Lu4O4HF3 (space group Pm) / DFT-PBEsol / mean atomic volume 12.1 Å^3/atom
LaPt3 (space group Pm-3m) / WC / DOS near EF (about ±0.2 eV) 0.630 states/eV per atom
Zn2PBr (space group I-42d), [001] axis strained uniaxially by -1.5% / r2SCAN+D3(BJ)-ATM / frequency of the lowest Γ-point optical mode (negative values denote imaginary frequencies) 44.84 cm⁻¹ / mean clamped-ion dielectric constant 5.858 / directionally averaged long-wavelength refractive index 2.420 / birefringence (ne − no) 0.024
FeB-type hafnium monosilicide, shear strain of +3.38% between the [010] and [100] directions / HSE12s / theoretical band-gap energy 0.00 eV
Pt4Ni3PdSi4 (space group I-42m) / DFT-r2SCAN / mean atomic volume 13.1 Å^3/atom
V2Ir3In (space group P4/mmm) / DFT-r2SCAN / unit-cell edge length a 2.831 Å / c lattice constant 10.99 Å / ρ 14.95 g cm⁻³ / average nearest-neighbor distance 2.643 Å
LiZn2ScSe4 (space group I-42m), 1 GPa / DFT-HSE06 / theoretical band-gap energy 3.24 eV
Cu2GeSTe2 (space group Imm2), [001] axis strained uniaxially by +1.5% / DFT-PBEsol (remark: without LO-TO splitting) / highest phonon wavenumber at q = 0 (without LO–TO splitting) 300 cm⁻¹
FePtNi10 (space group C2/m), [010] axis strained uniaxially by -2.4% / HISS / magnetization M 1.05 μB per atom
Sn4Si3Ge3 (space group Cm) / r2SCAN+rVV10 / formation energy from the elements 0.08 eV per atom
Na4KI5 (space group Immm) / mTASK / theoretical direct band gap 7.807 eV
ScSb3SeTe5 (space group R3m) / rVV10 (remark: without LO-TO splitting) / highest phonon wavenumber at q = 0 (without LO–TO splitting) 213 cm⁻¹
CsNa4CuO2Se (space group P4/mmm) / DFT-r2SCAN / conduction-band effective mass 0.69 m0
Mg2CdZnS4 (space group P-42m) / DFT-r2SCAN / mean atomic volume 22.5 Å^3/atom
GaAl2As3 (space group I-4m2), under biaxial strain of -2.4% in the (110) plane / PBEsol+D3 / theoretical band-gap energy 1.23 eV
Nb2Mo3 (space group C2/m) / DFT-PBEsol / Debye temperature from elastic constants 413.6 K; vs measured: Nb0.4Mo0.6 (alloy, bcc, Im-3m): Debye temperature 429.4 K (calorimetric)